Calculated properties

crystal & system & functional & remark & thermochemical threshold at 0 K [eV] \\
\hline
the gas-phase dissociative ionization e⁻ + AsH2(NCO) → AsH2 + NCO⁺ + 2 e⁻ & - & ωB97M-V//ωB97X-D3(BJ) & not checked against measurements & 14.81 \\
the gas-phase dissociative ionization e⁻ + TiF4(C2H4) → TiF3(C2H4) + F⁺ + 2 e⁻ & - & ωB97M-V//ωB97X-D3(BJ) & not checked against measurements & 22.58 \\
the gas-phase dissociative ionization e⁻ + ZnMe(OtBu) → ZnMe + OtBu⁺ (rearranged) + 2 e⁻ & - & B2GP-PLYP-D3(BJ)//ωB97X-D3(BJ) & not checked against measurements & 9.72 \\
gas-phase dissociative ionization e⁻ + Mo(EtCp)(CO)(NO) → Mo(EtCp)(CO)⁺ + NO + 2 e⁻ & - & PBE0-D3(BJ)//ωB97X-D3(BJ) & not checked against measurements & 9.56 \\
gas-phase dissociative ionization e⁻ + InEtCl2 → InCl2⁺ + C2H5 + 2 e⁻ & - & ωB97M-V//ωB97X-D3(BJ) & not checked against measurements & 10.60 \\
gas-phase dissociative electron attachment e⁻ + InH2(OEt) → InH(OEt)⁻ + H & - & r2SCAN-D4//ωB97X-D3(BJ) & not checked against measurements & 1.04 \\
gas-phase dissociative ionization e⁻ + Rh(C5Me5) → Rh + C5Me5⁺ + 2 e⁻ & - & PBE0-D3(BJ)//ωB97X-D3(BJ) & not checked against measurements; a ground state's spin is unsure; an atom's spin-orbit lowering may be too small & 9.53 \\
the gas-phase ion-pair formation e⁻ + TeH(SH) → TeH⁺ + SH⁻ + e⁻ & - & PBE0-D3(BJ)//ωB97X-D3(BJ) & not checked against measurements & 9.03 \\
gas-phase dissociative electron attachment e⁻ + MoCl4(PMe3)2 → MoCl3(PMe3)2⁻ + Cl & - & ωB97M-V//ωB97X-D3(BJ) & not checked against measurements & 1.39 \\
gas-phase DI channel e⁻ + LaH$_{2}$(NH$_{2}$) → 2e⁻ + LaH(NH$_{2}$)⁺ + H & - & CCSD(T)//ωB97X-D3(BJ) & not checked against measurements & 8.10 \\
gas-phase dissociative electron attachment e⁻ + SnCl3(OPh) → SnCl3⁻ + OPh & - & ωB97M-V//ωB97X-D3(BJ) & not checked against measurements & -1.77 \\
the gas-phase dissociative ionization e⁻ + SnBr3I → SnBr2I⁺ + Br + 2 e⁻ & - & CCSD(T)//ωB97X-D3(BJ) & not checked against measurements & 10.94 \\
gas-phase DEA reaction InF$_{2}$Br + e⁻ → InF$_{2}$⁻ + Br & - & ωB97M-V//ωB97X-D3(BJ) & not checked against measurements & -0.10 \\
electron-impact fragmentation of SiHCl$_{3}$ gas into the cation SiHCl$_{2}$⁺ and the atomic anion Cl⁻ & - & ωB97M-V//ωB97X-D3(BJ) & not checked against measurements & 8.89 \\
the gas-phase dissociative ionization e⁻ + SbFBr2 → SbBr2 + F⁺ + 2 e⁻ & - & CCSD(T)//ωB97X-D3(BJ) & not checked against measurements & 21.92 \\
gas-phase dissociative ionization e⁻ + Mo(C2Me2)(CO)4 → Mo(CO)4 + MeC≡CMe⁺ + 2 e⁻ & C2Me2: 2-butyne & r2SCAN-D4//ωB97X-D3(BJ) & not checked against measurements & 10.75 \\
dissociative attachment of a free electron to an isolated SeS molecule producing Se and S⁻ & - & CCSD(T)//ωB97X-D3(BJ) & not checked against measurements & 1.65 \\
the gas-phase dissociative electron attachment e⁻ + SeMe(vinyl) → SeMe⁻ + C2H3 & - & ωB97M-V//ωB97X-D3(BJ) & not checked against measurements & 1.42 \\
gas-phase dissociative electron attachment e⁻ + Ir(allyl)2 → Ir(allyl) + allyl⁻ & - & ωB97M-V//ωB97X-D3(BJ) & not checked against measurements & 3.20 \\
gas-phase dissociative electron attachment e⁻ + GeCl3(NEt2) → GeCl3 + NEt2⁻ & - & B2GP-PLYP-D3(BJ)//ωB97X-D3(BJ) & not checked against measurements & 2.48 \\
the gas-phase dissociative ionization e⁻ + AcOtBu → (CH3)3COC(O)CH2⁺ (rearranged) + H + 2 e⁻ & parent molecule: tert-butyl acetate & B2GP-PLYP-D3(BJ)//ωB97X-D3(BJ) & this method's mean absolute error is over its lab check's limit & 12.00 \\
the gas-phase ion-pair formation e⁻ + GaHMe2 → GaHMe⁺ + CH3⁻ + e⁻ & - & PBE0-D3(BJ)//ωB97X-D3(BJ) & not checked against measurements & 9.64 \\
gas-phase dissociative ionization e⁻ + SnMe2(vinyl) → SnMe(vinyl)⁺ + CH3 + 2 e⁻ & - & B2GP-PLYP-D3(BJ)//ωB97X-D3(BJ) & not checked against measurements & 9.18 \\
gas-phase dissociative ionization e⁻ + GaMeI2 → GaI2⁺ + CH3 + 2 e⁻ & - & r2SCAN-D4//ωB97X-D3(BJ) & not checked against measurements & 10.22 \\